{"formula": "adsorbate-free Y2O3(111) (bixbyite)", "case": "ligand transfer O* + PCl3 → O-PCl2* + Cl*, which hands Cl to a top Y atom (originally bonded to 5 O), 1.94 nm² cell", "xc": "r²SCAN+rVV10", "remark": "the ligand ends on another atom", "Cl-Y distance in the product between the atoms that were meant to bond [Å]": 4.54, "length of the new P-O bond in the product [Å]": 1.57}